First-principles data

Ti2S3 (space group R-3); r2SCAN meta-GGA; ΔH<sub>f</sub>: -1.62 eV/atom
BrDyMoO<sub>4</sub> (space group P-1, no. 2); r2SCAN meta-GGA; ΔH<sub>f</sub>: -2.65 eV/atom
Ce<sub>4</sub>Pt<sub>3</sub>Ru (space group Pmm2, no. 25); r2SCAN meta-GGA; ΔH<sub>f</sub>: -1.00 eV/atom
AgHg4F10 (space group C2/m); r2SCAN meta-GGA; ΔH<sub>f</sub>: -1.54 eV/atom
NdSb<sub>2</sub> (space group Cmce, no. 64); r²SCAN+rVV10; ΔH<sub>f</sub>: -0.97 eV/atom
EuCrO4(OH) (space group P21/c); r2SCAN meta-GGA; ΔH<sub>f</sub>: -2.18 eV/atom
Pd4Ag4Au5 (space group I4/m); r2SCAN meta-GGA; ΔH<sub>f</sub>: -0.10 eV/atom
Ba<sub>3</sub>Ge<sub>3</sub>Zn<sub>2</sub> (space group Cmcm, no. 63); r2SCAN meta-GGA; ΔH<sub>f</sub>: -0.54 eV/atom